First-principles data

DFT-r2SCAN run on amorphous-phase InGaZnO4, O atom (bonded to 3 In and 1 Zn; 2.89 Å from the defect) at interstitial H (charge +1; as a hydroxyl; nearest metals Zn at 2.3 Å, In at 2.5 Å, In at 2.6 Å, Ga at 2.8 Å and Zn at 3.0 Å) (remark: such values missed their lab check; a learned potential made the glass) finished: ¹⁷O NMR quadrupolar coupling parameter C_Q = -1.75 MHz, η_Q = 0.45